Calculated properties

HSE06 predicts that amorphous In-W oxide (In:W = 14:1) (remark: a learned potential made the glass; not checked against measurements) has a valence band maximum (VBM) composition, In part of 5 %, a valence band maximum (VBM) composition, W part of 0 % and a valence band maximum (VBM) composition, O part of 95 %.
HSE06 gives amorphous quaternary In-Ga-Zn-O oxide, In:Ga:Zn = 4:1:1 by atom count (remark: a learned potential made the glass) a valence band maximum (VBM) composition, In part of 4 %, a valence band maximum (VBM) composition, Ga part of 0 %, a valence band maximum (VBM) composition, Zn part of 7 % and a valence band maximum (VBM) composition, O part of 88 %.
HSE06 gives amorphous quaternary In-Ga-Zn-O oxide, In:Ga:Zn = 1:3:6 by atom count (remark: a learned potential made the glass) a valence band maximum (VBM) composition, In part of 1 %, a valence band maximum (VBM) composition, Ga part of 1 %, a valence band maximum (VBM) composition, Zn part of 18 % and a valence band maximum (VBM) composition, O part of 80 %.
HSE06 gives amorphous InGaZnO4 of low density (5.53 g/cm³) (remark: a learned potential made the glass) a valence band maximum (VBM) composition, In part of 1 %, a valence band maximum (VBM) composition, Ga part of 2 %, a valence band maximum (VBM) composition, Zn part of 14 % and a valence band maximum (VBM) composition, O part of 83 %.
HSE06 predicts that amorphous In-Ga-Zn oxide (In:Ga:Zn = 1:1:2) (remark: a learned potential made the glass) has a valence band maximum (VBM) composition, In part of 1 %, a valence band maximum (VBM) composition, Ga part of 1 %, a valence band maximum (VBM) composition, Zn part of 14 % and a valence band maximum (VBM) composition, O part of 84 %.
HSE06 predicts that amorphous In-Si-Zn oxide (In:Si:Zn = 3:1:2) (remark: a learned potential made the glass; not checked against measurements) has a valence band maximum (VBM) composition, In part of 3 %, a valence band maximum (VBM) composition, Si part of 0 %, a valence band maximum (VBM) composition, Zn part of 12 % and a valence band maximum (VBM) composition, O part of 85 %.